La3BiO2 (I4/mmm) was studied in DFT (r2SCAN), where its E_form equals -2.4 eV/atom. the PdAu(01-12) surface (R-3m) was studied in PET-MAD, on structures that it relaxed and DFT didn't (remark: on (01−12), C next to Pd, H to Au and Pd), where its MLIP energy of adjacent coadsorbed CH4 fragments (MLIP-relaxed structures) equals 0.26 eV. Within r²SCAN+rVV10, Hf2Al (I4/mcm) is found to have an E_form of -0.3 eV/atom. InAlSb2 (P-4m2) was studied in HSE06 with spin-orbit coupling where it matters, averaged at 300 K, over all directions, where its avg. m_h* at the HSE06 level equals 0.29 m_0. Within DFT (r2SCAN), the CrCoPt2(110) surface (P4/mmm) is found to have a work function Φ of 4.5 eV. Within DFT (r2SCAN), Li3Ag2 (P4/mmm) is found to have a crystallographic density D_x of 4.78 g/cc, a formation energy ΔE_cp relative to the most competing phases of 25 meV atom⁻¹, a cohesive energy (E_coh) of 2.23 eV/atom and a DOS at the Fermi level of 0.31 per eV per atom. Ba3ZnB5O10(PO4) (Pmn21) was studied in G0W0 from r²SCAN, where its one-shot GW band gap equals 8.06 eV. Within DFT (r2SCAN), the low-temperature Li3AsO4(010) surface is found to have a valence band maximum below the vacuum level of 6.6 eV.